Relaxed structures from a DFT study of interstitial O near the interface of Al2O3 on Ga-terminated GaAs(001)

They can include metastable forms and reference structures, such as a clean host or a free molecule. Learned potentials proposed many of the starting structures, and made any amorphous part.

A periodic cell (Al56As48Ga56H2O96), relaxed in r2SCAN:
258
Lattice="11.3358 0 0 0 11.3358 0 -0.0466 0.1965 31.2178" pbc="T T T"
O 2.362 3.998 0.078
Ga 8.026 2.749 0.217
Ga 8.637 8.719 0.193
Ga 5.673 5.609 0.29
Ga 0.076 11.146 0.372
Ga 2.498 8.687 0.498
Ga 5.378 0.253 0.565
Ga 3.046 2.446 0.619
As 9.736 4.237 1.366
As 7.072 7.252 1.477
As 1.135 7.032 1.601
As 1.345 1.276 1.827
As 4.128 9.909 1.802
As 9.838 10.011 1.815
As 7.058 1.303 1.868
O 4.351 3.026 1.868
As 4.53 4.838 2.202
Ga 11.202 2.871 2.946
Ga 8.37 5.639 2.923
Ga 2.525 5.742 3.091
Ga 5.61 8.465 3.095
Ga 11.18 8.458 3.119
Ga 5.61 2.591 3.299
Ga 2.704 11.254 3.286
Ga 8.456 11.281 3.293
As 9.857 1.495 4.531
As 1.261 4.215 4.492
As 6.997 4.245 4.485
As 9.761 7.003 4.483
As 4.097 7.116 4.508
As 1.264 9.835 4.6
As 6.967 9.87 4.594
As 4.115 1.321 4.697
Ga 8.43 2.896 5.95
Ga 5.545 5.668 5.882
Ga 11.219 5.656 5.933
Ga 11.237 11.355 5.947
Ga 2.7 2.844 5.981
Ga 8.402 8.437 5.961
Ga 2.75 8.511 6
Ga 5.59 11.292 6.063
As 4.157 4.27 7.346
As 9.822 9.915 7.34
As 1.305 1.412 7.397
As 7.026 1.45 7.37
As 9.832 4.267 7.397
As 1.313 7.077 7.363
As 6.957 7.051 7.366
As 4.147 9.905 7.441
Ga 11.229 2.841 8.803
Ga 5.578 2.857 8.777
Ga 2.755 5.691 8.773
Ga 8.399 5.671 8.798
Ga 5.583 8.49 8.813
Ga 11.253 8.53 8.783
Ga 8.435 11.348 8.766
Ga 2.741 11.35 8.827
As 4.177 1.438 10.202
As 9.826 1.413 10.221
As 1.337 4.273 10.158
As 6.985 4.266 10.227
As 4.145 7.114 10.226
As 9.813 7.122 10.185
As 1.329 9.934 10.245
As 7.02 9.946 10.173
Ga 8.384 2.809 11.635
Ga 2.736 2.868 11.574
Ga 5.589 5.731 11.631
Ga 11.279 5.717 11.553
Ga 8.418 8.553 11.616
Ga 5.624 11.357 11.6
Ga 2.758 8.535 11.692
Ga 11.268 11.379 11.662
As 9.873 4.271 12.919
As 4.128 4.299 12.96
As 6.964 7.212 13.05
As 6.975 1.407 13.103
As 1.364 1.492 13.05
As 1.312 7.079 13.058
As 9.856 9.931 13.054
As 4.241 9.983 13.053
Ga 8.476 5.728 14.239
Ga 2.883 0.137 14.433
Ga 5.482 2.91 14.399
Ga 11.264 2.951 14.429
Ga 2.769 5.665 14.454
Ga 11.303 8.562 14.494
Ga 8.421 11.277 14.498
Ga 5.533 8.567 14.618
As 6.983 4.412 15.57
As 9.862 1.461 15.789
As 9.823 7.029 15.807
As 1.58 9.948 15.77
As 1.335 4.296 15.943
As 3.993 7.143 15.924
As 4.116 1.627 15.987
As 7.076 9.935 16.094
Ga 8.235 2.884 16.879
Ga 0.229 0.188 16.955
Ga 5.633 5.785 17.063
Ga 5.829 0.407 17.222
Ga 0.165 5.998 17.292
Ga 8.218 8.012 17.338
Ga 2.379 2.733 17.589
Ga 2.667 8.592 17.687
O 7.004 1.793 17.89
O 6.685 7.134 17.944
O 0.909 7.696 17.884
H 5.061 4.685 18.051
O 1.298 1.243 18.158
O 8.735 3.708 18.427
O 11.18 10.426 18.427
O 4.365 8.452 18.615
O 4.815 11.255 18.695
Al 11.112 8.717 18.793
O 11.264 5.136 18.903
O 9.437 8.028 18.85
O 2.826 3.919 18.97
O 2.342 9.99 19.2
Al 7.573 2.467 19.5
Al 5.85 7.664 19.523
Al 1.149 11.307 19.53
Al 10.047 3.92 19.657
Al 4.05 9.794 19.776
Al 4.437 4.086 20.008
Al 5.247 0.821 20.106
O 6.433 3.825 20.069
Al 1.405 4.799 20.075
O 4.971 6.104 20.153
O 6.959 0.801 20.327
O 9.163 2.355 20.312
O 0.37 3.212 20.294
O 1.932 6.638 20.252
O 7.365 6.97 20.402
O 6.12 9.359 20.447
O 4.392 2.278 20.644
Al 8.903 7.743 20.585
O -0.003 8.625 20.571
O 9.07 4.961 20.841
Al 7.256 5.254 20.797
O 10.942 11.334 20.776
O 1.913 0.91 20.936
Al 3.528 6.719 21.003
O 3.893 8.472 21.135
O 8.782 9.431 21.094
O 3.171 4.714 21.223
Al 7.379 10.558 21.219
O 4.312 11.06 21.184
Al 9.778 1.179 21.357
Al 0.627 7.115 21.38
Al 0.946 2.23 21.582
O 0.329 5.345 21.608
Al 10.445 9.847 21.582
Al 3.422 1.263 21.808
O 9.887 7.184 22.063
O 8.619 0.301 22.246
Al 5.08 9.326 22.226
Al 10.023 5.316 22.372
O 6.798 5.276 22.519
O 10.837 1.93 22.599
O 2.255 2.751 22.696
O 3.62 6.591 22.882
O 6.517 10.396 22.856
Al 3.097 4.545 22.968
O 1.082 7.73 22.979
O 6.084 7.954 23.082
O 6.734 2.188 23.266
O 9.079 3.914 23.313
O 10.78 9.723 23.318
O 4.047 0.94 23.448
Al 5.457 6.261 23.359
Al 7.279 3.871 23.515
O 3.766 9.449 23.552
O 4.7 4.423 23.664
Al 2.686 7.964 23.732
Al 7.695 0.406 23.776
Al 10.645 7.675 23.806
Al 9.883 2.498 23.984
O 10.663 5.874 24.024
O 1.53 0.718 24.192
Al 7.141 8.967 24.167
Al 5.408 1.679 24.293
Al 1.581 2.624 24.448
O 2.024 4.508 24.366
Al 3.139 10.936 24.403
Al 0.43 10.704 24.451
O 8.298 10.266 24.608
O 8.765 7.882 24.732
O 8.824 1.447 24.835
O 11.178 3.104 25.006
O 1.812 9.706 24.959
O 5.357 6.369 25.111
O 6.466 0.565 25.223
O 6.912 4.338 25.156
Al 10.813 4.852 25.401
O 2.317 7.172 25.375
Al 5.106 4.513 25.461
O 4.847 2.7 25.594
O 11.027 8.177 25.557
Al 9.524 9.458 25.552
O 6.102 9.09 25.73
Al 2.283 5.447 25.855
O 10.723 10.793 25.857
O 4.009 11.444 25.884
O 2.146 2.522 26.132
Al 1.351 8.457 26.134
Al 7.861 1.183 26.411
O 9.402 5.26 26.374
Al 5.907 7.433 26.365
Al 3.701 1.787 26.499
Al 8.993 7.174 26.545
O 3.758 4.944 26.581
Al 5.601 10.654 26.561
O 0.762 4.922 26.656
Al 7.62 4.653 26.76
O 7.364 6.599 26.893
O 7.875 2.841 27.044
O 8.938 8.971 27.138
Al 0.748 3.053 27.289
O 4.652 7.386 27.589
Al 10.762 11.332 27.552
O 6.857 11.49 27.578
O 9.236 0.843 27.739
O 0.684 1.188 27.708
O 5.958 4.611 27.726
O 2.017 8.872 27.683
O 10.49 3.431 28.008
O 9.999 6.998 28.06
O 4.628 10.116 28.069
O 3.808 1.561 28.196
Al 4.402 5.667 28.181
Al 10.173 5.234 28.333
Al 3.692 8.628 28.343
Al 8.98 2.599 28.401
O 11.088 9.897 28.587
Al 2.084 1.458 28.771
O 1.697 3.163 28.828
O 8.456 4.639 28.78
Al 9.683 8.686 28.791
O 2.861 5.754 28.936
Al 7.559 11.413 29.241
Al 6.773 4.863 29.28
Al 1.457 9.702 29.284
Al 4.304 11.516 29.253
O 2.438 11.206 29.37
Al 1.787 4.702 29.738
O 0.064 5.368 29.717
O 5.544 6.075 29.695
O 8.434 9.873 29.738
O 8.185 1.841 29.85
O 2.956 8.684 29.942
O 5.942 11.306 30.072
H 10.843 0.81 30.356
O 9.796 7.794 30.499
O 4.013 1.402 30.845
O 6.709 4.202 30.913
O 0.948 9.811 31.024
Ga 10.767 6.305 31.21

A periodic cell (Al56As48Ga56H2O96), relaxed in r2SCAN:
258
Lattice="11.3358 0 0 0 11.3358 0 -0.0466 0.1965 31.2178" pbc="T T T"
Ga 8.07 2.803 0.233
Ga 5.712 5.724 0.156
Ga 8.667 8.747 0.153
Ga 2.566 8.823 0.21
Ga 0.128 11.26 0.302
O 2.129 4.161 0.36
Ga 5.287 0.386 0.491
Ga 2.936 2.74 1.059
As 9.763 4.295 1.358
As 1.145 7.237 1.443
As 7.077 7.356 1.439
As 4.071 10.026 1.72
As 9.897 10.08 1.732
As 7.007 1.369 1.827
As 1.29 1.313 1.94
O 4.34 3.322 2.148
As 4.654 5.147 2.188
Ga 8.369 5.735 2.869
Ga 11.172 2.972 2.989
Ga 2.541 5.955 2.95
Ga 5.598 8.602 3.026
Ga 11.198 8.533 3.07
Ga 8.469 0.019 3.204
Ga 2.714 11.278 3.314
Ga 5.64 2.618 3.364
As 1.325 4.354 4.402
As 6.969 4.358 4.444
As 9.778 7.073 4.438
As 9.815 1.57 4.517
As 4.077 7.272 4.483
As 6.989 9.952 4.543
As 1.245 9.886 4.609
As 4.118 1.352 4.721
Ga 5.514 5.787 5.841
Ga 11.214 0.095 5.924
Ga 2.703 2.939 5.936
Ga 8.383 2.972 5.922
Ga 11.245 5.728 5.883
Ga 8.409 8.503 5.916
Ga 2.741 8.596 6.021
Ga 5.61 11.332 6.063
As 9.833 4.332 7.343
As 4.158 4.351 7.316
As 6.958 7.124 7.336
As 9.813 9.976 7.32
As 1.302 1.493 7.354
As 7.019 1.512 7.366
As 1.309 7.136 7.357
As 4.153 9.971 7.451
Ga 2.732 0.091 8.804
Ga 8.429 0.065 8.754
Ga 5.565 2.923 8.757
Ga 11.214 2.899 8.77
Ga 2.747 5.742 8.76
Ga 8.398 5.728 8.758
Ga 5.582 8.54 8.808
Ga 11.242 8.585 8.767
As 1.325 4.317 10.141
As 4.168 1.502 10.189
As 9.824 1.463 10.204
As 6.988 4.319 10.203
As 4.142 7.155 10.215
As 9.804 7.169 10.167
As 1.325 9.989 10.222
As 7.016 9.996 10.166
Ga 11.264 5.756 11.536
Ga 11.258 0.081 11.649
Ga 2.718 2.911 11.566
Ga 8.376 2.851 11.618
Ga 5.583 5.766 11.618
Ga 8.409 8.591 11.604
Ga 5.61 11.405 11.583
Ga 2.747 8.578 11.673
As 9.868 4.302 12.912
As 1.353 1.523 13.044
As 4.12 4.33 12.951
As 1.299 7.114 13.042
As 6.96 7.239 13.039
As 4.231 10.021 13.035
As 9.85 9.962 13.046
As 6.967 1.442 13.092
Ga 8.466 5.75 14.234
Ga 2.864 0.154 14.425
Ga 5.466 2.931 14.393
Ga 11.253 2.974 14.429
Ga 2.752 5.692 14.439
Ga 11.286 8.579 14.492
Ga 8.41 11.303 14.489
Ga 5.525 8.597 14.591
As 6.971 4.429 15.565
As 9.852 1.479 15.79
As 9.817 7.031 15.814
As 1.565 9.961 15.769
As 1.337 4.304 15.947
As 3.984 7.174 15.893
As 4.102 1.634 15.981
As 7.067 9.943 16.082
Ga 8.209 2.888 16.876
Ga 0.21 0.189 16.965
Ga 5.607 5.805 17.038
Ga 5.801 0.393 17.214
Ga 0.152 5.975 17.312
Ga 8.199 8.011 17.337
Ga 2.369 2.719 17.593
Ga 2.641 8.572 17.671
O 6.98 1.778 17.878
O 6.658 7.144 17.942
O 0.894 7.676 17.893
H 5.026 4.74 18.041
O 1.276 1.237 18.18
O 8.705 3.688 18.441
O 11.157 10.408 18.421
O 4.311 8.395 18.636
O 4.781 11.228 18.685
Al 11.1 8.702 18.803
O 11.252 5.084 18.918
O 9.424 8.004 18.853
O 2.82 3.883 18.989
O 2.31 9.982 19.211
Al 7.544 2.431 19.489
Al 5.82 7.62 19.53
Al 1.112 11.293 19.549
Al 10.029 3.873 19.666
Al 4.012 9.752 19.778
Al 5.212 0.787 20.099
O 6.392 3.78 20.069
Al 4.386 4.047 20.067
Al 1.385 4.753 20.114
O 4.922 6.064 20.213
O 6.924 0.754 20.309
O 9.131 2.311 20.307
O 0.34 3.169 20.343
O 1.883 6.605 20.27
O 7.346 6.912 20.39
O 6.078 9.307 20.428
Al 8.887 7.687 20.576
O -0.021 8.599 20.581
O 4.356 2.232 20.684
O 9.055 4.917 20.848
Al 7.242 5.2 20.789
O 10.902 11.286 20.765
O 1.861 0.887 20.998
Al 3.467 6.701 21.028
O 8.742 9.365 21.114
O 3.831 8.452 21.157
Al 7.34 10.502 21.193
O 4.286 11.015 21.18
O 3.081 4.655 21.259
Al 9.748 1.134 21.35
Al 0.58 7.078 21.403
Al 10.41 9.808 21.588
Al 0.908 2.215 21.666
O 0.323 5.293 21.65
Al 3.394 1.185 21.818
O 9.895 7.133 22.047
O 8.578 0.244 22.219
Al 5.025 9.283 22.236
Al 10.004 5.261 22.387
O 6.771 5.207 22.507
O 10.782 1.844 22.621
O 2.173 2.744 22.818
O 6.482 10.332 22.835
O 3.55 6.555 22.902
Al 2.98 4.486 23.018
O 1.056 7.687 23.013
O 6.048 7.877 23.013
O 6.685 2.106 23.24
O 9.037 3.853 23.298
Al 5.402 6.19 23.297
O 10.765 9.704 23.32
O 3.994 0.849 23.456
Al 7.246 3.79 23.477
O 4.635 4.372 23.592
O 3.734 9.409 23.603
Al 7.674 0.35 23.749
Al 10.651 7.618 23.826
Al 2.655 7.922 23.784
Al 9.86 2.463 24.002
O 10.65 5.821 24.026
Al 7.157 8.865 24.063
O 1.502 0.704 24.302
Al 5.348 1.62 24.259
Al 0.385 10.683 24.473
Al 3.089 10.898 24.464
Al 1.553 2.581 24.626
O 2.037 4.448 24.556
O 8.261 10.194 24.564
O 8.793 7.812 24.668
O 8.773 1.402 24.834
O 11.17 3.089 24.968
O 1.765 9.697 25.013
O 6.83 4.199 25.126
O 5.328 6.281 25.051
O 6.435 0.507 25.201
Al 5.021 4.454 25.373
Al 10.889 4.81 25.408
O 4.69 2.65 25.501
O 2.332 7.187 25.462
Al 9.487 9.381 25.509
O 11.026 8.167 25.574
O 6.131 8.966 25.598
O 10.613 10.782 25.83
O 3.998 11.402 25.943
Al 2.263 5.468 26.012
Al 1.342 8.467 26.227
O 9.409 5.136 26.333
Al 5.877 7.344 26.308
Al 7.811 1.174 26.415
O 2.05 2.332 26.401
Al 5.668 10.529 26.357
Al 9.001 7.08 26.509
Al 3.724 1.743 26.606
O 3.78 4.867 26.62
Al 7.62 4.577 26.669
O 0.65 5.233 26.751
O 7.36 6.505 26.793
O 7.968 2.807 27.031
O 8.884 8.885 27.098
O 4.6 7.25 27.515
O 6.693 0.177 27.603
Al 10.56 11.116 27.554
O 2.103 9.027 27.745
O 9.092 0.706 27.805
Al 0.903 2.331 27.818
O 6.087 4.517 27.772
O 4.856 9.836 27.836
O 0.722 0.581 28.03
O 10.709 3.182 28.021
O 10.003 6.908 28.008
Al 10.477 5.168 28.141
O 4.375 1.695 28.222
Al 4.558 5.556 28.2
Al 9.035 2.681 28.442
Al 3.762 8.54 28.373
O 11.025 9.713 28.492
Al 4.858 11.319 28.749
O 8.685 4.526 28.796
Al 9.676 8.556 28.757
Al 1.443 10.368 28.899
O 3.121 5.383 29.112
O 1.889 2.851 29.195
Al 7.708 11.476 29.211
Al 6.994 4.897 29.258
O 3.05 11.291 29.272
Al 3.173 1.715 29.548
O 5.799 6.177 29.576
O 0.191 5.32 29.656
O 8.453 9.875 29.698
O 8.259 1.875 29.867
Al 1.844 4.599 29.895
O 3.52 8.46 30.056
O 6.024 11.422 30.072
H 10.764 0.97 30.395
O 9.764 7.741 30.455
O 1.187 10.168 30.681
O 6.803 4.277 30.889
O 3.981 1.914 31.076
Ga 10.813 6.282 31.138

A periodic cell (Al56As48Ga56H2O96, charge +2), relaxed in r2SCAN:
258
Lattice="11.3358 0 0 0 11.3358 0 -0.0466 0.1965 31.2178" pbc="T T T"
Ga 5.895 5.758 0.13
Ga 8.648 8.746 0.12
Ga 2.65 8.84 0.067
Ga 8.134 2.813 0.207
Ga 0.065 11.176 0.224
Ga 5.396 0.445 0.441
O 2.477 4.281 0.411
Ga 2.984 2.465 1.028
As 9.806 4.342 1.318
As 3.798 5.139 1.38
As 7.076 7.343 1.511
As 1.182 7.351 1.49
As 4.093 10.087 1.611
As 9.819 10.103 1.726
As 6.997 1.492 1.841
As 1.201 1.283 1.882
O 4.245 3.508 2.043
Ga 8.439 5.756 2.894
Ga 11.157 3.023 2.981
Ga 5.571 8.676 2.996
Ga 11.163 8.612 3.089
Ga 8.422 0.079 3.208
Ga 2.422 6.104 3.193
Ga 5.589 2.819 3.296
Ga 2.728 11.301 3.263
As 1.286 4.353 4.445
As 6.966 4.448 4.421
As 9.784 7.124 4.449
As 9.813 1.601 4.493
As 4.135 7.29 4.462
As 6.966 9.989 4.529
As 4.116 1.444 4.624
As 1.254 9.942 4.584
Ga 11.216 0.135 5.933
Ga 8.357 2.984 5.905
Ga 5.533 5.813 5.894
Ga 11.206 5.756 5.924
Ga 8.39 8.545 5.924
Ga 5.579 0.06 6.016
Ga 2.704 2.946 5.956
Ga 2.723 8.607 6.006
As 6.993 1.54 7.341
As 4.15 4.375 7.312
As 9.787 4.353 7.335
As 1.3 7.16 7.349
As 6.954 7.175 7.347
As 9.809 10.01 7.304
As 1.293 1.522 7.359
As 4.139 10.009 7.401
Ga 8.419 0.096 8.748
Ga 2.721 0.103 8.807
Ga 5.559 2.948 8.769
Ga 11.193 2.928 8.775
Ga 2.74 5.771 8.771
Ga 8.38 5.757 8.781
Ga 5.562 8.592 8.809
Ga 11.232 8.616 8.773
As 1.314 4.342 10.131
As 4.161 1.517 10.178
As 9.813 1.485 10.196
As 6.978 4.34 10.206
As 4.136 7.188 10.205
As 9.8 7.193 10.162
As 1.319 10.008 10.219
As 7.009 10.028 10.156
Ga 11.26 5.778 11.545
Ga 5.606 0.093 11.592
Ga 2.709 2.927 11.566
Ga 8.371 2.87 11.63
Ga 5.573 5.791 11.625
Ga 8.401 8.614 11.608
Ga 11.25 0.102 11.654
Ga 2.74 8.596 11.684
As 4.114 4.346 12.946
As 9.869 4.317 12.91
As 1.349 1.538 13.04
As 1.297 7.13 13.043
As 6.958 7.256 13.035
As 4.229 10.037 13.032
As 9.847 9.977 13.043
As 6.966 1.459 13.093
Ga 8.466 5.763 14.237
Ga 2.859 0.164 14.43
Ga 5.463 2.947 14.399
Ga 11.252 2.987 14.438
Ga 2.75 5.703 14.447
Ga 11.285 8.594 14.5
Ga 8.411 11.316 14.496
Ga 5.524 8.613 14.598
As 6.976 4.438 15.565
As 9.856 1.487 15.795
As 9.825 7.037 15.813
As 1.567 9.967 15.773
As 3.989 7.185 15.893
As 4.107 1.636 15.981
As 1.344 4.307 15.951
As 7.073 9.948 16.08
Ga 8.208 2.892 16.884
Ga 0.214 0.193 16.975
Ga 5.613 5.813 17.039
Ga 5.805 0.391 17.221
Ga 0.158 5.975 17.319
Ga 8.209 8.012 17.34
Ga 2.38 2.711 17.597
Ga 2.649 8.568 17.685
O 6.983 1.776 17.883
O 6.669 7.146 17.942
O 0.902 7.677 17.895
H 5.03 4.745 18.033
O 1.289 1.233 18.187
O 11.167 10.41 18.428
O 8.71 3.68 18.45
O 4.321 8.381 18.648
O 4.792 11.215 18.693
Al 11.106 8.702 18.805
O 11.261 5.078 18.921
O 9.432 8.004 18.853
O 2.839 3.868 18.993
O 2.32 9.972 19.22
Al 7.558 2.42 19.497
Al 5.837 7.609 19.535
Al 1.126 11.289 19.557
Al 10.037 3.867 19.673
Al 4.02 9.737 19.79
Al 5.232 0.77 20.108
O 6.401 3.765 20.08
Al 4.405 4.02 20.073
Al 1.4 4.739 20.108
O 4.951 6.046 20.215
O 6.944 0.738 20.314
O 9.146 2.304 20.318
O 0.356 3.161 20.346
O 1.907 6.584 20.265
O 7.362 6.906 20.395
O 6.09 9.291 20.451
Al 8.904 7.679 20.58
O -0.012 8.585 20.583
O 4.374 2.211 20.701
Al 7.244 5.195 20.792
O 10.923 11.276 20.779
O 9.062 4.909 20.861
O 1.881 0.878 21.014
Al 3.492 6.675 21.021
O 8.761 9.355 21.124
O 3.842 8.429 21.171
Al 7.362 10.492 21.2
O 4.307 10.996 21.195
O 3.105 4.635 21.263
Al 9.766 1.125 21.357
Al 0.604 7.067 21.394
Al 10.428 9.797 21.596
Al 0.929 2.213 21.67
O 0.34 5.286 21.655
Al 3.418 1.158 21.829
O 9.906 7.125 22.061
O 8.598 0.236 22.23
Al 5.056 9.263 22.231
Al 10.021 5.26 22.39
O 6.769 5.199 22.518
O 10.804 1.841 22.628
O 2.173 2.743 22.844
O 6.511 10.313 22.849
O 3.577 6.521 22.903
Al 2.995 4.461 23.018
O 1.078 7.681 23.003
O 6.065 7.86 23.043
O 6.7 2.105 23.235
O 9.05 3.864 23.321
Al 5.415 6.181 23.318
O 10.778 9.692 23.336
O 4.009 0.843 23.483
Al 7.258 3.781 23.469
O 4.642 4.33 23.619
O 3.763 9.388 23.599
Al 2.686 7.907 23.746
Al 7.684 0.343 23.753
Al 10.668 7.613 23.816
Al 9.89 2.475 23.999
O 10.683 5.816 24.038
Al 7.176 8.865 24.073
Al 5.365 1.64 24.266
O 1.534 0.699 24.351
Al 0.41 10.676 24.478
Al 3.128 10.856 24.469
O 2.093 4.422 24.596
O 8.275 10.199 24.597
Al 1.569 2.564 24.652
O 8.806 7.805 24.677
O 8.81 1.403 24.825
O 11.196 3.096 24.983
O 1.784 9.678 25.007
O 6.816 4.158 25.135
O 5.311 6.255 25.09
O 6.448 0.531 25.199
Al 5.004 4.426 25.383
Al 10.939 4.815 25.417
O 2.375 7.167 25.424
Al 9.508 9.373 25.517
O 4.674 2.622 25.558
O 11.038 8.14 25.579
O 6.155 8.96 25.612
O 10.648 10.771 25.848
Al 2.317 5.478 25.997
O 4.02 11.32 25.978
Al 1.366 8.423 26.19
Al 5.875 7.357 26.321
Al 7.896 1.201 26.396
O 9.455 5.129 26.357
Al 5.768 10.539 26.404
O 2.065 2.32 26.461
Al 9.026 7.066 26.507
Al 3.694 1.626 26.579
Al 7.667 4.561 26.617
O 3.81 4.889 26.732
O 0.709 5.259 26.779
O 7.372 6.473 26.787
O 8.084 2.836 27.042
O 8.892 8.85 27.102
O 6.882 0.176 27.541
O 4.613 7.254 27.593
Al 10.649 11.139 27.56
O 2.083 8.906 27.732
O 6.212 4.467 27.846
O 9.234 0.779 27.85
Al 1.013 2.279 27.941
O 5.012 9.822 27.889
O 10.034 6.889 28.033
O 0.846 0.526 28.102
O 10.839 3.186 28.102
O 4.26 1.581 28.249
Al 10.571 5.168 28.152
Al 4.776 5.568 28.22
Al 9.149 2.659 28.454
Al 3.763 8.63 28.453
O 11.023 9.703 28.486
Al 9.686 8.549 28.733
O 8.863 4.513 28.914
Al 1.438 10.246 28.899
Al 4.679 11.235 28.889
Al 7.735 11.483 29.165
O 1.958 2.936 29.303
Al 7.181 4.942 29.267
Al 3.757 2.799 29.399
O 3.728 4.624 29.357
O 3.149 10.595 29.378
O 6.012 6.266 29.56
O 0.416 5.441 29.676
O 8.452 9.872 29.692
O 8.284 1.893 29.874
Al 1.969 4.643 29.893
O 6.037 11.462 30.018
O 3.409 7.958 30.057
H 10.738 0.931 30.34
O 9.777 7.75 30.462
O 1.097 10.048 30.689
O 6.838 4.306 30.891
O 4.148 2.07 30.959
Ga 10.886 6.378 31.164
